DFT results

Q: What does DFT (r2SCAN) give for the C2 Ge2 La5 (110) surface (space group Pbam, #55) (outermost layer La, subsurface La and C)?
A: The vacuum work function is 3.0 eV.

Task: estimate the DFT (r2SCAN) result for the (311) surface of CmPt2 (space group Fd-3m) (ending in half a plane of Pt over Cm).
Answer: vacuum work function 3.8 eV

Q: What does DFT (r2SCAN) give for the (201) surface of Zr3Ga2 (space group P4/mbm) (ending in Ga over Zr)?
A: The vacuum work function is 4.2 eV.

Q: What does DFT (r2SCAN) give for the (100) surface of TaRuSb (space group F-43m) (ending in half a plane of Ru over TaSb)?
A: The vacuum work function is 3.8 eV.